Relaxed structures from a DFT study of C on O's site next to interstitial Li in SiO2 (P3221)

They can include metastable forms and reference structures, such as a clean host or a free molecule. Learned potentials proposed many of the starting structures, and made any amorphous part.

A periodic cell (CLiO95Si48, charge +1, net moment 2 μB), relaxed in HSE06:
145
Lattice="-12.2981 4.2602 0 -2.4596 -12.7805 0 7.3788 4.2602 10.8321" pbc="T T T"
Si -6.064 -10.557 0.048
Si -13.456 -6.273 0.015
Si -3.632 -6.264 0.037
Si -10.953 -2.061 0.025
Si -1.1 -2.203 0.132
C -4.346 -1.584 0.343
O -4.588 -10.306 0.636
O -11.981 -6.077 0.599
O -7.061 -6.059 0.626
O -2.166 -6.016 0.65
O -11.927 2.478 0.618
O -7.031 2.511 0.566
O -9.494 -1.842 0.663
O -9.525 -6.788 1.131
O -2.154 -11.041 1.171
O -4.619 -6.765 1.212
O -12 -2.494 1.172
O -6.985 -2.431 1.184
O -9.472 1.788 1.163
O -4.595 1.866 1.265
O -2.003 -2.69 1.362
Si -3.608 -10.782 1.827
Si -10.967 -6.517 1.785
Si -6.092 -6.53 1.823
Si -1.156 -6.5 1.813
Si -8.459 -2.266 1.824
Si -3.518 -2.297 1.817
Si -10.924 2.009 1.815
Si -6.096 2.064 1.805
O -4.221 -3.631 2.373
O -11.467 0.637 2.448
O -6.62 0.669 2.401
O -11.491 -7.866 2.481
O -6.633 -7.895 2.483
O -1.695 -7.863 2.478
O -8.93 -3.65 2.498
O -1.673 0.61 2.452
O -1.076 -5.361 2.949
O -10.893 -5.346 2.887
O 1.405 -1.114 2.949
O -3.538 -9.656 2.969
O -6.057 -5.394 2.968
O -3.488 -1.2 3.001
O -8.438 -1.126 2.967
O -6.11 3.183 2.962
Si -7.588 -8.507 3.63
Si -2.623 -8.505 3.629
Si -9.959 -4.242 3.592
Si -5.107 -4.249 3.57
Si -0.137 -4.228 3.594
Si -7.517 0.038 3.58
Si -2.595 -0.012 3.624
Si -9.974 4.284 3.627
O -10.896 -3.077 4.189
O -6.019 -3.099 4.234
O -1.062 -3.078 4.231
O -3.58 1.113 4.21
O -8.499 -7.367 4.306
O -3.591 -7.398 4.289
O 1.368 1.15 4.264
O -8.457 1.154 4.254
O -4.146 -4.862 4.712
O -6.529 -0.559 4.711
O -1.68 -9.13 4.776
O -9.125 -4.882 4.814
O 0.772 -4.86 4.766
O -1.662 -0.592 4.804
O -9.059 3.648 4.791
O -4.213 3.599 4.773
Si -6.024 -1.941 5.347
Si 1.269 -6.258 5.376
Si -3.646 -6.228 5.397
Si -1.135 -1.987 5.414
Si -3.661 2.217 5.381
Si -8.535 2.265 5.423
Si 1.279 2.266 5.427
Si -8.601 -6.255 5.463
O -2.19 -5.985 6.029
O -4.574 -1.747 6.004
O -2.199 2.464 5.998
O -7.148 -5.983 6.114
O 0.317 -1.758 6.06
O -9.589 -1.745 6.065
O -7.083 2.501 6.074
O 2.728 2.488 6.091
O 0.256 -6.795 6.506
O -7.049 -2.369 6.533
O -4.639 1.682 6.547
O -4.655 -6.651 6.593
O -2.14 -2.514 6.566
O 2.766 -2.519 6.578
O 0.26 1.776 6.575
O -7.122 6.031 6.644
Si -6.113 -6.486 7.233
Si -1.188 -6.538 7.166
Si 1.304 -2.299 7.213
Si -3.597 -2.249 7.182
Si -8.503 -2.14 7.153
Si -6.075 1.965 7.21
Si -1.212 2.001 7.182
Si 3.702 1.962 7.26
O -1.747 -7.913 7.787
O -8.753 -3.674 7.774
O 0.776 -3.696 7.811
O -4.17 -3.618 7.829
O -6.634 0.604 7.867
O -1.706 0.627 7.853
O 3.196 0.557 7.866
O -4.13 4.921 7.906
O -1.207 3.16 8.306
O -1.09 -5.452 8.352
O 3.794 -5.391 8.394
O -6.09 -5.331 8.406
O -3.55 -1.159 8.362
O 1.356 -1.224 8.413
O -5.936 3.067 8.376
O 3.721 3.053 8.447
Si -0.241 4.272 8.943
Si -0.128 -4.33 8.984
Si -5.033 -4.246 9.016
Si 2.264 -0.056 9.035
Si -7.55 0.007 9.047
Si -2.598 -0.036 9.018
Si -5.006 4.186 9.044
Li -7.703 -4.314 9.235
O -1.127 5.44 9.614
O -6.08 -3.187 9.692
O -1.045 -3.207 9.679
O 3.821 -3.133 9.717
O -3.539 1.056 9.724
O 1.305 1.085 9.653
O -5.974 5.246 9.776
O 1.337 -7.574 9.878
Si 4.014 3.61 9.92
O 0.848 -4.991 10.085
O -1.635 -0.69 10.129
O 0.67 3.617 10.094
O -4.113 -4.862 10.166
O -6.602 -0.659 10.172
O 3.211 -0.635 10.21
O -4.026 3.579 10.162
O 5.625 3.401 10.28
Si 1.292 2.28 10.747
Si -1.127 -2.057 10.804
Si -1.122 6.529 10.8

A periodic cell (CLiO95Si48, net moment 1 μB), relaxed in HSE06:
145
Lattice="-12.2981 4.2602 0 -2.4596 -12.7805 0 7.3788 4.2602 10.8321" pbc="T T T"
Si -6.09 -10.524 0.01
Si -13.391 -6.184 0.01
Si -3.615 -6.237 0.006
Si -6.095 -2.003 0.002
Si -8.514 2.274 0.018
O -4.607 -10.29 0.59
O -7.08 -6.015 0.637
O -2.173 -5.989 0.671
O -11.974 -5.932 0.708
O -4.645 -1.761 0.659
O -9.53 -1.731 0.671
O -7.054 2.418 0.674
O -12.059 2.464 0.667
O -2.155 -11.007 1.094
O -4.631 -6.763 1.143
O -2.216 -2.558 1.122
O -11.992 -2.465 1.139
O -9.558 1.772 1.142
O -9.534 -6.755 1.162
O -7.089 -2.523 1.159
O -4.585 1.765 1.205
Si -3.601 -10.765 1.762
Si -10.973 -6.511 1.835
Si -6.083 -6.523 1.798
Si -1.142 -6.506 1.797
Si -8.533 -2.261 1.819
Si -3.641 -2.271 1.816
Si -11.006 1.992 1.799
Si -6.053 1.96 1.84
O -11.525 -7.893 2.445
O -6.615 -7.904 2.431
O -1.627 -7.915 2.406
O -1.663 0.637 2.402
O -9.062 -3.64 2.456
O -4.163 -3.626 2.5
O -11.495 0.609 2.461
O -6.537 0.573 2.496
O -3.521 -9.648 2.914
O -3.509 -1.132 2.947
O 1.363 -1.137 2.944
O -10.887 -5.427 3.022
O -6.015 -5.407 2.957
O -1.066 -5.411 2.979
O -8.44 -1.156 2.991
O -6.011 3.093 2.979
Si -7.543 -8.528 3.597
Si -2.577 -8.515 3.562
Si -9.959 -4.269 3.638
Si -5.095 -4.283 3.646
Si -0.134 -4.268 3.62
Si -7.501 -0.024 3.641
Si -2.576 0.015 3.58
Si -9.996 4.254 3.599
O -8.524 -7.407 4.208
O -3.5 -7.356 4.168
O -3.511 1.144 4.24
O 1.357 1.124 4.245
O -6.042 -3.155 4.3
O -10.901 -3.134 4.282
O -1.063 -3.121 4.26
O -8.433 1.131 4.263
O -1.66 -9.144 4.73
O -1.611 -0.6 4.715
O -4.137 3.636 4.746
O -9.011 -4.882 4.788
O -4.176 -4.921 4.803
O 0.798 -4.891 4.781
O -6.598 -0.651 4.819
O -9.066 3.623 4.756
Si -8.511 -6.298 5.384
Si -3.644 -6.322 5.401
Si 1.286 -6.276 5.432
Si -1.116 -1.972 5.392
Si -8.524 2.258 5.414
Si -3.612 2.264 5.401
Si 1.303 2.259 5.389
Si -6.082 -2.034 5.457
O -7.027 -6.15 5.944
O 0.342 -1.749 6.037
O 2.771 2.474 6.015
O -2.196 -6.052 6.062
O -9.573 -1.788 6.124
O -4.623 -1.81 6.083
O -7.077 2.524 6.066
O -2.162 2.5 6.056
O -4.634 -6.949 6.49
O -4.627 1.747 6.543
O 0.271 -6.772 6.576
O -7.097 -2.502 6.627
O 2.777 -2.508 6.578
O -2.121 -2.416 6.564
O 0.307 1.804 6.569
O -7.063 6.022 6.562
Si -6.075 -6.622 7.195
Si -1.185 -6.519 7.22
Si 1.321 -2.252 7.215
Si -3.57 -2.225 7.234
Si -6.071 1.983 7.207
Si -1.149 2.032 7.217
Si 3.771 1.985 7.177
Si -8.542 -2.225 7.265
O -6.608 0.588 7.812
O -4.177 4.723 7.752
O -1.662 -7.896 7.896
O -3.973 -3.596 7.943
O 0.789 -3.625 7.866
O -1.628 0.645 7.875
O 3.256 0.628 7.864
O 3.309 -7.858 8.024
O 3.811 3.137 8.318
O -1.095 -5.378 8.356
O 3.835 -5.378 8.429
O -3.541 -1.062 8.35
O 1.39 -1.131 8.372
O -6.006 3.028 8.431
O -1.094 3.147 8.379
C -6.131 -5.422 8.469
Si 2.237 -8.542 9.044
Si -4.943 -4.276 9.049
Si -0.157 -4.253 9.013
Si -7.507 0.036 9.028
Si -2.581 0.035 9.022
Si 2.315 0.013 9.023
Si -5.06 4.211 8.988
Si -0.162 4.278 9.04
Li -7.467 -4.171 9.266
O -6.026 5.33 9.647
O 1.314 -7.427 9.713
O -1.079 -3.116 9.673
O 3.864 -3.078 9.662
O -5.891 -3.046 9.686
O -3.503 1.18 9.67
O 1.378 1.157 9.658
O -1.085 5.432 9.671
O 0.768 -4.905 10.167
O -6.556 -0.559 10.187
O -1.674 -0.619 10.183
O 3.237 -0.598 10.197
O 0.755 3.639 10.207
O 5.699 3.582 10.154
O -4.107 3.67 10.177
O -4.013 -4.804 10.28
Si -1.157 -1.997 10.83
Si 6.196 2.165 10.815
Si -3.593 2.295 10.829

A periodic cell (CLiO95Si48, net moment 1 μB), relaxed in HSE06:
145
Lattice="-12.2981 4.2602 0 -2.4596 -12.7805 0 7.3788 4.2602 10.8321" pbc="T T T"
Si -13.478 -6.274 -0.001
Si -3.637 -6.277 0.026
Si -10.956 -2.051 0.014
Si -6.083 -10.546 0.072
Si -1.108 -2.184 0.138
C -4.343 -1.584 0.347
O -4.596 -10.316 0.641
O -11.999 -6.069 0.587
O -7.078 -6.042 0.633
O -11.934 2.474 0.641
O -7.035 2.53 0.575
O -2.181 -6.017 0.665
O -9.498 -1.83 0.652
O -9.543 -6.782 1.117
O -2.152 -11.031 1.183
O -4.639 -6.768 1.197
O -12.004 -2.487 1.157
O -6.991 -2.437 1.168
O -9.474 1.792 1.162
O -4.594 1.942 1.325
O -2.007 -2.703 1.363
Si -3.609 -10.779 1.827
Si -10.984 -6.506 1.771
Si -6.103 -6.517 1.825
Si -1.155 -6.498 1.813
Si -8.462 -2.258 1.813
Si -3.519 -2.296 1.818
Si -10.924 2.004 1.824
Si -6.11 2.096 1.827
O -4.227 -3.619 2.395
O -6.625 0.691 2.406
O -11.502 -7.856 2.474
O -6.662 -7.872 2.491
O -1.682 -7.866 2.477
O -8.946 -3.639 2.481
O -11.451 0.629 2.463
O -1.662 0.621 2.477
O -10.901 -5.336 2.872
O -8.433 -1.113 2.947
O -3.543 -9.643 2.964
O -6.053 -5.384 2.968
O -1.06 -5.366 2.954
O -3.477 -1.193 2.997
O 1.412 -1.119 2.96
O -6.153 3.214 2.986
Si -7.61 -8.488 3.645
Si -2.617 -8.503 3.625
Si -9.967 -4.232 3.585
Si -5.12 -4.232 3.592
Si -0.114 -4.245 3.614
Si -7.509 0.037 3.587
Si -2.592 -0.013 3.636
Si -9.968 4.285 3.628
O -10.914 -3.079 4.182
O -1.047 -3.094 4.245
O -3.577 1.106 4.232
O -8.513 -7.36 4.341
O -3.574 -7.387 4.284
O -6.038 -3.098 4.26
O 1.37 1.143 4.273
O -8.456 1.153 4.256
O -4.151 -4.86 4.721
O -6.508 -0.559 4.693
O -1.679 -9.136 4.772
O -9.12 -4.88 4.787
O 0.797 -4.871 4.779
O -1.659 -0.604 4.81
O -4.213 3.599 4.76
O -9.042 3.651 4.782
Si 1.323 -6.269 5.397
Si -3.638 -6.223 5.4
Si -1.136 -2 5.423
Si -6.06 -1.94 5.392
Si -3.661 2.226 5.386
Si -8.527 2.265 5.422
Si 1.287 2.266 5.429
Si -8.597 -6.223 5.485
O -2.183 -5.977 6.034
O -9.535 -1.781 6.041
O -4.566 -1.752 5.984
O -2.194 2.479 5.993
O -7.122 -5.99 6.092
O 0.314 -1.758 6.071
O -7.075 2.503 6.072
O 2.735 2.488 6.088
O 0.265 -6.791 6.502
O -4.643 -6.67 6.59
O -2.143 -2.523 6.573
O 2.768 -2.499 6.577
O -7.035 -2.325 6.585
O -4.63 1.71 6.566
O 0.263 1.785 6.577
O -7.114 6.059 6.667
Si -6.104 -6.487 7.226
Si -1.17 -6.532 7.163
Si -8.546 -2.321 7.228
Si -3.611 -2.25 7.174
Si 1.31 -2.297 7.218
Si -6.077 1.972 7.222
Si -1.21 2.015 7.181
Si 3.704 1.975 7.271
O -1.743 -7.904 7.786
O -8.894 -3.703 7.839
O 0.782 -3.691 7.818
O -4.175 -3.613 7.839
O 3.202 0.549 7.847
O -1.706 0.641 7.849
O -6.618 0.617 7.881
O -4.13 4.916 7.891
O -3.551 -1.149 8.347
O -1.205 3.175 8.302
O -6.07 -5.356 8.408
O -1.081 -5.448 8.354
O 3.77 -5.382 8.356
O 1.357 -1.219 8.416
O -5.951 3.089 8.377
O 3.651 3.025 8.482
Si -0.232 4.282 8.944
Si -0.121 -4.326 8.99
Si -5.052 -4.244 9.018
Si 2.277 -0.052 9.028
Si -7.58 -0.025 9.01
Si -2.604 -0.029 9.006
Si -5.011 4.204 9.038
Li -7.822 -4.318 9.062
O 1.316 1.087 9.645
O -1.115 5.448 9.62
O -6.091 -3.194 9.696
O -1.042 -3.198 9.674
O 3.823 -3.136 9.705
O -3.54 1.068 9.712
O -5.965 5.272 9.772
O 1.229 -7.577 9.944
Si 4.013 3.632 9.917
O 0.84 -4.974 10.107
O -1.642 -0.683 10.118
O 0.669 3.614 10.092
O -4.118 -4.854 10.167
O -6.624 -0.662 10.16
O 3.217 -0.637 10.205
O -4.03 3.59 10.154
O 5.609 3.414 10.308
Si 1.303 2.281 10.743
Si -1.137 -2.049 10.798
Si -1.124 6.541 10.802
